Calculated properties

the study of doping limits (r²SCAN, against HSE06's band edges) gives orthorhombic Ti<sub>3</sub>O<sub>3</sub>N<sub>2</sub> [No. 63] an n-type Fermi-level limit below E<sub>C</sub> of 0.77 eV and a p-type pinning level E<sub>pin</sub> − E<sub>VBM</sub> of 2.03 eV.
the study of doping limits (r²SCAN, against HSE06's band edges) gives monoclinic Y<sub>2</sub>O<sub>3</sub> an n-type Fermi-level limit below E<sub>C</sub> of -0.19 eV and a p-type pinning level E<sub>pin</sub> − E<sub>VBM</sub> of 0.99 eV.
the study of doping limits (r²SCAN, against HSE06's band edges) predicts that tetragonal CuAg<sub>2</sub>PS<sub>4</sub> [No. 82] has an n-type Fermi-level limit below E<sub>C</sub> of 1.235 eV and a p-type pinning level E<sub>pin</sub> − E<sub>VBM</sub> of -0.41 eV.
the study of doping limits (r²SCAN, against HSE06's band edges) gives tetragonal SnCu<sub>2</sub>CaSe<sub>4</sub> [No. 82] an n-type Fermi-level limit below E<sub>C</sub> of 0.92 eV, a p-type pinning level E<sub>pin</sub> − E<sub>VBM</sub> of 0.83 eV and a minimum of the electron and hole doping limits of 0.83 eV.
the study of doping limits (r²SCAN, against HSE06's band edges) gives orthorhombic PbCa<sub>2</sub>O<sub>4</sub> [No. 55] an n-type Fermi-level limit below E<sub>C</sub> of -0.05 eV and a p-type pinning level E<sub>pin</sub> − E<sub>VBM</sub> of 1.17 eV.
the study of doping limits (r²SCAN+rVV10, against HSE06's band edges) gives La3AgSnS7 [P63] an n-type Fermi-level limit below E<sub>C</sub> of 1.055 eV.
the study of doping limits (r²SCAN, against HSE06's band edges) predicts that monoclinic Lu<sub>2</sub>O<sub>4</sub> [No. 12] has an n-type Fermi-level limit below E<sub>C</sub> of 3.16 eV and a p-type pinning level E<sub>pin</sub> − E<sub>VBM</sub> of -0.04 eV.
the study of doping limits (r²SCAN+rVV10, against HSE06's band edges) predicts that rhombohedral HoSbTe<sub>3</sub> [No. 166] has an n-type Fermi-level limit below E<sub>C</sub> of 0.55 eV.
the study of doping limits (r²SCAN, against HSE06's band edges) predicts that orthorhombic Al<sub>2</sub>PbS<sub>4</sub> [No. 66] has an n-type Fermi-level limit below E<sub>C</sub> of 0.81 eV, a p-type pinning level E<sub>pin</sub> − E<sub>VBM</sub> of 1.08 eV and a larger of the doping-limit offsets E<sub>C</sub> − E<sub>lim</sub>(n) and E<sub>lim</sub>(p) − E<sub>V</sub> of 1.08 eV.
the study of doping limits (r²SCAN, against HSE06's band edges) gives Li2CdSiTe4 [I-42m] an n-type Fermi-level limit below E<sub>C</sub> of 0.802 eV and a p-type pinning level E<sub>pin</sub> − E<sub>VBM</sub> of 0.72 eV.
the study of doping limits (r²SCAN, against HSE06's band edges) predicts that Ti9SnO20 [C2/m] has an n-type Fermi-level limit below E<sub>C</sub> of 0.199 eV and a p-type pinning level E<sub>pin</sub> − E<sub>VBM</sub> of 1.43 eV.
the study of doping limits (r²SCAN, against HSE06's band edges) predicts that orthorhombic Al<sub>2</sub>BaO<sub>4</sub> [No. 62] has an n-type Fermi-level limit below E<sub>C</sub> of 1.90 eV.